{"compound": "Sr4TiNb3O12", "space_group": "Im-3m", "method": "r²SCAN", "width of the hyperbolic range of photon energy [eV]": 0.00, "least plasma energy over polarisations [eV]": 4.18, "ratio of the second-greatest to the greatest of the three principal plasma energies": 1, "contrast of the reflectance between polarisations at 633 nm [points]": 0, "mean ε2 of the transitions between bands from 800 to 2500 nm": 0.5}
{"compound": "AlC2P", "space_group": "P-4m2", "method": "DD-r2SCANH", "computed band gap [eV]": 2.14}
{"compound": "LiMg4InSi", "space_group": "P4/mmm", "system": "(0 0 1) surface plane", "method": "r²SCAN", "surface energy [J/m2]": 0.85}
{"compound": "Cd2Te3O8", "space_group": "C2/c", "system": "temperature: 900, bands: hse06, carriers: electrons, doping: 19", "method": "AMSET without the carriers' screening of phonons (r2SCAN's bands fitted to HSE06's, with spin-orbit coupling)", "mobility of electrons at 900 K by AMSET [cm²/(V s)]": 1, "mobility of electrons at 900 K by AMSET along the second-best axis [cm²/(V s)]": 0.0, "share of polar phonons in the pure crystal's scattering of electrons at 900 K [%]": 98, "rate at which polar phonons scatter electrons in the pure crystal at 900 K [per ps]": 1252.5, "mobility with 10¹⁹ electrons per cm³ at 900 K by AMSET [cm²/(V s)]": 1, "conductivity with 10¹⁹ electrons per cm³ at 900 K by AMSET [S/cm]": 1}